Relaxed structures from a DFT study of a Si dangling bond (backed by two Si and one O) near the interface of HfSiO4 on Si(001)

They can include metastable forms and reference structures, such as a clean host or a free molecule. Learned potentials proposed many of the starting structures, and made any amorphous part.

A reaction's end (H6Hf19O88Si123), relaxed in HSE06:
236
Lattice="10.8885 0 0 0 10.8885 0 -1.2979 0.0441 32.6726" pbc="T T T"
O 3.602 6.822 0.114
O 9.283 1.45 0.174
O 1.244 3.987 0.247
Si 4.835 5.779 0.448
Si 0.259 5.266 0.533
Si 5.635 10.259 0.467
Si 8.133 2.519 0.64
Si 10.374 0.359 0.722
Si 2.558 7.938 0.739
Si 7.442 8.671 0.658
Si 2.318 2.897 0.857
Si 6.503 1.256 1.774
Si 9.336 4.197 1.768
Si 6.461 6.882 1.808
Si 3.854 9.539 1.872
Si 9.2 9.591 1.913
Si 3.891 4.174 1.958
Si 1.053 1.411 2.099
Si 1.118 6.771 2.107
Si 7.896 5.504 3.112
Si 5.227 2.694 3.183
Si 7.865 0.045 3.298
Si 10.586 2.858 3.321
Si 5.134 8.158 3.294
Si 10.566 8.202 3.26
Si 2.487 10.886 3.264
Si 2.519 5.448 3.413
Si 6.585 4.099 4.527
Si 3.827 1.395 4.596
Si 9.233 1.437 4.627
Si 9.201 6.83 4.586
Si 1.095 9.539 4.604
Si 6.51 9.543 4.631
Si 1.094 4.115 4.705
Si 3.837 6.843 4.721
Si 10.624 0.047 5.938
Si 5.159 0.031 5.975
Si 2.458 2.719 5.995
Si 7.893 2.781 5.98
Si 5.23 5.438 5.959
Si 10.587 5.501 5.976
Si 2.436 8.206 6.01
Si 7.872 8.18 5.978
Si 6.529 1.4 7.315
Si 3.834 4.102 7.311
Si 1.064 6.844 7.336
Si 9.262 9.561 7.292
Si 1.088 1.368 7.35
Si 9.255 4.125 7.351
Si 6.542 6.809 7.359
Si 3.802 9.57 7.358
Si 7.894 0.022 8.648
Si 2.453 5.471 8.646
Si 2.441 0.024 8.726
Si -0.272 2.748 8.695
Si 5.181 2.754 8.676
Si 7.902 5.465 8.729
Si -0.284 8.211 8.675
Si 5.163 8.184 8.699
Si 3.834 1.406 10.037
Si 9.225 1.376 10.029
Si 1.118 4.117 10.026
Si 3.78 6.82 10.045
Si 6.553 9.553 10.035
Si 6.52 4.097 10.07
Si 9.264 6.857 10.051
Si 1.072 9.532 10.063
Si 5.194 0.039 11.379
Si 7.857 2.702 11.417
Si 2.503 2.784 11.386
Si -0.243 5.491 11.366
Si 5.148 5.473 11.405
Si 2.428 8.168 11.429
Si 7.895 8.193 11.421
Si -0.311 10.898 11.377
Si 1.111 1.381 12.625
Si 9.256 4.118 12.653
Si 3.841 9.56 12.71
Si 6.494 1.355 12.841
Si 3.84 4.124 12.824
Si 1.077 6.804 12.818
Si 6.502 6.833 12.758
Si 9.238 9.56 12.796
Si -0.225 2.758 13.917
Si 2.452 0.043 13.992
Si 7.86 5.4 14.029
Si 5.176 8.247 14.129
Si 5.161 2.746 14.232
Si 2.476 5.475 14.195
Si -0.315 8.172 14.15
Si 7.85 10.861 14.201
Si 9.318 1.449 15.276
Si 1.062 4.036 15.405
Si 9.092 6.822 15.415
Si 1.161 9.56 15.378
Si 3.676 1.381 15.495
Si 3.866 6.875 15.532
Si 6.615 4.074 15.561
Si 6.525 9.49 15.675
Si -0.125 0.188 16.571
Si -0.495 5.301 16.563
Si 5.634 5.877 16.69
Si 8.366 2.964 16.782
Si 2.742 8.527 16.806
Si 4.898 10.785 16.814
Si 2.012 2.436 16.869
Si 7.331 7.541 16.872
O 9.367 4.2 17.22
O 0.906 1.261 17.327
O 3.848 9.639 17.507
H 9.993 10.331 17.595
O 0.314 6.181 17.656
O 5.353 0.805 18.105
O 8.214 2.051 18.093
H 5.253 5.517 18.078
O 2.076 8.205 18.264
O 2.358 2.964 18.356
O 7.64 7.53 18.482
Hf 0.585 7.163 19.292
O 3.151 0.639 19.615
Si 4.782 0.993 19.6
O -0.326 0.442 19.824
O 9.914 8.554 19.761
Hf 3.195 9.412 19.885
Hf 8.83 1.719 19.953
Hf 1.52 2.096 19.98
O 9.815 5.879 20
O -0.117 3.251 20.147
O 4.149 7.728 20.066
O 5.083 2.445 20.212
O 4.334 5.047 20.243
O 7.495 0.39 20.302
O 1.948 6.25 20.302
O 1.267 9.213 20.317
O 8.329 3.635 20.446
Hf 8.242 7.284 20.351
Si -0.231 9.836 20.493
O 5.194 10.534 20.47
Si 9.718 4.385 20.715
Si 3.513 6.372 20.718
Si 4.242 3.618 20.992
O 2.704 3.171 21.082
O 7.584 8.978 21.257
Si 6.616 10.356 21.437
O 7.052 6.22 21.649
O 1.379 0.939 21.88
O 3.161 9.753 22.048
O 9.329 1.643 22.102
O -0.621 9.893 22.052
O 9.964 4.731 22.287
O 3.612 6.588 22.295
O 9.287 7.353 22.333
O 4.904 3.87 22.483
O 5.731 9.236 22.603
Si 2.654 0.284 22.709
O 6.915 0.553 22.654
O 3.812 1.347 22.915
Si 8.02 1.652 23.12
Si 9.656 6.032 23.209
Hf 7.338 7.988 23.178
Hf -0.19 0.377 23.306
Hf 6.56 5.021 23.313
Hf 4.128 8.185 23.331
O 7.352 3.099 23.358
O 5.732 6.949 23.881
O 8.247 5.891 24.04
O 2.082 7.98 24.033
O 1.84 10.888 24.094
Hf 4.532 2.69 24.184
O 0.034 6.188 24.173
O 8.905 0.969 24.343
O 7.852 9.102 24.653
Si 1.332 6.809 24.883
O -0.236 10.006 24.946
O 5.652 1.336 25.002
O 5.601 4.376 25.141
O 2.416 5.647 25.216
O 3.957 9.194 25.181
O 2.985 3.107 25.332
Hf 1.73 9.422 25.729
Hf 8.859 10.284 25.793
Si 2.505 4.378 26.215
O 0.954 7.669 26.198
Si 5.904 1.105 26.554
Si 4.511 9.282 26.705
O 7.427 0.639 26.882
O 9.814 1.125 26.947
O 1.066 4.26 26.956
O 5.638 8.187 27.091
O 5.029 10.758 27.053
Hf 5.687 4.437 27.186
O 1.163 10.586 27.243
O 5.687 2.505 27.298
O 3.583 4.602 27.437
O 8.971 9.147 27.414
O 3.15 9.113 27.542
O 7.583 4.83 27.684
Si 0.181 0.747 27.834
O 1.107 1.989 28.396
Hf 8.37 1.087 28.644
O 5.147 6.147 28.644
Si 5.772 7.649 28.64
O 9.483 3.227 28.696
Hf 0.553 4.067 28.791
Si 8.61 4.625 28.907
Si 8.452 8.879 28.91
O 7.355 7.677 29.017
O 3.53 0.817 29.059
O -0.94 5.598 29.068
O -0.628 0.323 29.209
O 7.821 10.259 29.451
Si 2.303 1.672 29.56
O 5.256 3.809 29.554
O 4.881 8.558 29.612
Hf 3.666 5.016 29.708
O 1.586 5.679 29.666
Hf 3.327 9.768 29.697
O 7.178 2.059 29.798
O -1.111 8.498 29.84
O 2.429 3.279 29.857
O 1.59 8.758 29.944
O 7.73 4.54 30.274
Si 6.562 3.395 30.421
Hf 0.159 6.995 30.414
O 1.576 0.637 30.59
H -0.261 2.763 30.571
Hf 0.17 10.084 30.746
H 0.021 3.259 31.062
O 3.95 5.374 31.602
O 3.847 10.262 31.594
O -0.927 6.067 31.762
O 6.162 3.211 31.968
H 6.576 8.315 31.965
O 0.402 8.413 32.074
O -1.014 10.794 32.09
H 1.667 2.266 32.38

A reaction's end (H6Hf19O88Si123), relaxed in HSE06:
236
Lattice="10.8885 0 0 0 10.8885 0 -1.2979 0.0441 32.6726" pbc="T T T"
O 1.143 3.938 0.131
O 3.576 6.806 0.114
O 9.248 1.419 0.182
Si 0.214 5.241 0.49
Si 4.806 5.759 0.454
Si 5.616 10.223 0.479
Si 10.341 0.331 0.73
Si 8.113 2.496 0.66
Si 2.535 7.92 0.747
Si 7.414 8.633 0.665
Si 2.211 2.876 0.787
Si 6.48 1.222 1.782
Si 9.309 4.183 1.773
Si 6.427 6.856 1.823
Si 3.822 4.126 1.907
Si 3.827 9.519 1.882
Si 9.171 9.559 1.916
Si 1.01 1.4 2.101
Si 1.086 6.73 2.087
Si 7.863 5.48 3.12
Si 5.176 2.669 3.159
Si 7.842 0.019 3.305
Si 10.553 2.844 3.329
Si 5.106 8.139 3.304
Si 10.54 8.167 3.253
Si 2.454 10.874 3.26
Si 2.49 5.413 3.393
Si 6.539 4.072 4.516
Si 3.795 1.377 4.595
Si 9.203 1.417 4.631
Si 9.172 6.808 4.589
Si 1.064 9.516 4.595
Si 6.484 9.523 4.639
Si 1.067 4.097 4.707
Si 3.802 6.812 4.712
Si 10.598 0.025 5.937
Si 5.13 0.014 5.976
Si 2.43 2.701 5.997
Si 7.853 2.76 5.975
Si 5.198 5.417 5.957
Si 10.559 5.481 5.978
Si 2.406 8.183 6.003
Si 7.846 8.16 5.983
Si 6.498 1.382 7.318
Si 3.805 4.085 7.314
Si 9.221 4.105 7.347
Si 1.035 6.828 7.337
Si 9.235 9.544 7.295
Si 1.06 1.348 7.35
Si 6.512 6.788 7.359
Si 3.772 9.549 7.354
Si 2.426 5.456 8.649
Si 7.867 10.895 8.65
Si -0.302 2.73 8.693
Si 5.153 2.739 8.681
Si 7.874 5.448 8.73
Si -0.31 8.196 8.679
Si 5.136 8.167 8.698
Si 2.415 10.895 8.726
Si 3.806 1.39 10.04
Si 9.199 1.361 10.032
Si 1.089 4.102 10.025
Si 3.754 6.806 10.048
Si 6.526 9.537 10.037
Si 6.493 4.082 10.073
Si 9.236 6.842 10.052
Si 1.046 9.518 10.067
Si 5.169 0.026 11.382
Si 7.833 2.69 11.421
Si 2.477 2.772 11.388
Si -0.268 5.477 11.369
Si 5.124 5.462 11.408
Si 2.404 8.156 11.433
Si 7.87 8.181 11.423
Si -0.335 10.886 11.381
Si 1.086 1.371 12.631
Si 9.231 4.107 12.658
Si 3.817 9.548 12.715
Si 6.47 1.344 12.844
Si 3.815 4.113 12.827
Si 1.053 6.792 12.821
Si 6.478 6.822 12.764
Si 9.213 9.549 12.8
Si -0.248 2.75 13.924
Si 2.43 0.034 13.997
Si 7.838 5.392 14.036
Si 5.155 8.238 14.135
Si 5.139 2.738 14.236
Si 2.455 5.467 14.2
Si -0.337 8.162 14.155
Si 7.827 10.852 14.206
Si 9.294 1.44 15.282
Si 1.039 4.03 15.41
Si 9.071 6.815 15.422
Si 1.138 9.551 15.383
Si 3.654 1.375 15.499
Si 3.845 6.868 15.54
Si 6.593 4.067 15.567
Si 6.503 9.483 15.682
Si -0.146 0.18 16.576
Si -0.514 5.297 16.572
Si 5.614 5.87 16.699
Si 8.345 2.959 16.789
Si 2.723 8.524 16.813
Si 4.879 10.783 16.821
Si 1.991 2.43 16.873
Si 7.311 7.536 16.883
O 9.348 4.195 17.226
O 0.886 1.254 17.327
O 3.827 9.639 17.516
H 9.975 10.326 17.604
O 0.294 6.175 17.669
O 5.336 0.805 18.111
O 8.197 2.049 18.102
H 5.231 5.509 18.085
O 2.058 8.204 18.272
O 2.337 2.959 18.36
O 7.625 7.53 18.493
Hf 0.572 7.162 19.301
O 3.14 0.644 19.627
Si 4.771 0.997 19.609
O -0.335 0.447 19.835
O 9.905 8.558 19.772
Hf 3.182 9.417 19.89
Hf 8.82 1.723 19.96
Hf 1.51 2.104 19.994
O 9.801 5.884 20.014
O 4.137 7.734 20.073
O 5.074 2.449 20.223
O -0.129 3.258 20.16
O 7.487 0.394 20.311
O 4.327 5.052 20.256
O 1.938 6.253 20.312
O 1.258 9.218 20.329
Hf 8.231 7.291 20.362
O 8.316 3.639 20.455
Si -0.241 9.841 20.504
O 5.186 10.539 20.478
Si 9.704 4.389 20.728
Si 3.504 6.376 20.728
Si 4.237 3.623 21.007
O 2.698 3.177 21.092
O 7.579 8.986 21.271
Si 6.607 10.363 21.446
O 7.044 6.229 21.664
O 1.373 0.95 21.892
O 9.316 1.652 22.113
O 3.155 9.762 22.056
O -0.629 9.902 22.063
O 9.947 4.734 22.3
O 3.607 6.594 22.304
O 9.28 7.361 22.349
O 4.898 3.877 22.498
O 5.725 9.244 22.613
Si 2.648 0.293 22.719
O 6.904 0.562 22.663
O 3.809 1.351 22.937
Si 8.007 1.663 23.129
Si 9.649 6.038 23.222
Hf 7.335 8.003 23.196
Hf -0.2 0.389 23.316
Hf 6.55 5.037 23.328
Hf 4.12 8.195 23.337
O 7.327 3.104 23.372
O 5.727 6.961 23.894
O 2.075 7.988 24.037
O 8.241 5.901 24.056
O 1.827 10.893 24.1
Hf 4.557 2.685 24.2
O 0.034 6.187 24.178
O 8.894 0.99 24.357
O 7.842 9.125 24.67
Si 1.328 6.816 24.889
O 5.662 1.322 25.029
O -0.253 10.026 24.959
O 5.616 4.383 25.167
O 2.422 5.663 25.224
O 3.95 9.209 25.184
O 3.003 3.122 25.333
Hf 1.721 9.431 25.731
Hf 8.845 10.314 25.807
Si 2.519 4.389 26.215
O 0.942 7.677 26.201
Si 5.896 1.104 26.588
Si 4.501 9.281 26.71
O 7.425 0.668 26.928
O 1.067 4.266 26.942
O 9.808 1.168 26.974
O 5.625 8.179 27.084
O 5.032 10.746 27.083
Hf 5.704 4.429 27.211
O 1.17 10.625 27.221
O 5.631 2.502 27.317
O 3.585 4.61 27.449
O 8.965 9.178 27.426
O 3.136 9.115 27.541
O 7.62 4.728 27.734
Si 0.186 0.767 27.839
O 1.111 2.004 28.41
O 5.172 6.143 28.647
Si 5.775 7.654 28.635
Hf 8.389 1.095 28.687
Hf 0.587 4.093 28.783
O 9.556 3.215 28.88
Si 8.454 8.895 28.922
Si 8.639 4.605 28.98
O 7.358 7.691 29.009
O 3.518 0.835 29.087
O -0.93 5.611 29.067
O -0.61 0.302 29.206
O 7.826 10.27 29.484
Si 2.291 1.691 29.59
O 5.248 3.817 29.582
O 4.875 8.555 29.603
Hf 3.667 5.04 29.713
O 1.601 5.713 29.657
Hf 3.326 9.774 29.699
O 7.176 2.088 29.799
O -1.11 8.505 29.844
O 2.382 3.311 29.874
O 1.587 8.779 29.945
O 7.724 4.568 30.324
Si 6.561 3.415 30.444
Hf 0.155 7.009 30.418
O 1.559 0.663 30.619
Hf 0.17 10.096 30.763
O 3.947 5.384 31.605
O 3.831 10.226 31.603
H 4.122 2.221 31.769
O -0.963 6.096 31.75
H 3.434 2.091 32.022
O 6.163 3.21 31.987
H 6.546 8.274 31.972
O 0.399 8.414 32.076
O -1.04 10.777 32.097
H 1.525 2.197 32.332
